First-principles data

Mg on Li's site in Li2ZnF4 in P4122 was studied in r2SCAN, against HSE06's band edges, where its dopant donor level below the conduction-band bottom equals 1.82 eV and its defect's deepest level, from the nearer band edge equals 1.82 eV.
The point defect Ba_Rb in K2NiF4-type Rb2ZnF4 was studied in r2SCAN, against HSE06's band edges, where its dopant donor level below the conduction-band bottom equals 0.91 eV and its defect's deepest level, from the nearer band edge equals 0.91 eV.